DFT results

PBEsol run on orthorhombic Ag2PdF3Br (space group Amm2, orthorhombic) finished: electron effective mass = 0.80 m_e
MS1 run on ZrTiPt2Si2 (space group P-4m2) finished: electron effective mass = 0.56 m_e
PBEsol run on LaAu2InO4 (space group P-3m1) (remark: doubtful: the gap is so narrow that the bands may be inverted) finished: electron effective mass = 0.39 m_e
mBEEF run on trigonal calcium lithium sulfide (CaLi2S2) (space group P-3m1, trigonal) finished: electron effective mass = 0.75 m_e
PBEsol run on monoclinic MgAl2SeS3 (space group Cm, monoclinic) finished: electron effective mass = 0.35 m_e
MGGAC run on monoclinic AlAsO4 (space group P21, monoclinic) finished: electron effective mass = 0.56 m_e
rev-vdW-DF2 run on triclinic SrAg2SiS3Se (space group P1, triclinic) finished: electron effective mass = 0.24 m_e
r²SCAN run on tetragonal cesium sodium tantalum telluride (Cs2NaTaTe4) (space group I-42m, tetragonal) finished: electron effective mass = 0.73 m_e